Simulation summary

r2SCAN+rVV10 run on Hf₆Ge₇Se₇ [No. 129] finished: net magnetic moment = 0.00 μB per atom